{"formula": "3C-SiC", "case": "copper at the carbon position", "xc": "DD-RSH-CAM", "nearest-neighbor Cu-C distance (charge state +3) [Å]": 2.13, "magnitude of the Cu displacement from its lattice site for defect charge +3 [Å]": 1.35, "nearest-neighbor Cu-Si distance (charge state +2) [Å]": 2.18, "magnitude of the Cu displacement from its lattice site for defect charge +2 [Å]": 0.22, "nearest-neighbor Cu-Si distance (charge state +1) [Å]": 2.12, "magnitude of the Cu displacement from its lattice site for defect charge +1 [Å]": 0.26}